a Si dangling bond (backed by two Si and one O) with added H near the interface of SiO2 on Si(001) under 1.5% biaxial tension (at a depth of 0.8 Å in the Si from interface 2) was studied in HSE06 hybrid DFT (remark: one site in one model; a lower structure may be missing; this method missed its lab check), where its BE w.r.t. interstitial H at 8.2 Å into Si (BE > 0 if bound, EF = E_VBM of Si) equals 1.54 eV, its binding energy Eb vs. H_i located 8.2 Å into the Si (EF at mid-gap of Si, positive = bound) equals 2.42 eV and its BE vs. interstitial H at depth 8.2 Å in Si (EF at Si CB edge, positive = bound) equals 2.48 eV.